First-principles data

DFT (r2SCAN) gives Pd14PtZn (Amm2) an average atomic basin volume of palladium from Bader analysis of 15.0 Å^3, an average atomic basin volume of platinum from Bader analysis of 17.2 Å^3 and an average atomic basin volume of zinc from Bader analysis of 10.9 Å^3.
DFT (r2SCAN) gives platinum monoboride (PtB) (P-1) a product of resistivity and electron mean free path along the least favourable axis of 21.0 ×10⁻¹⁶ Ω m².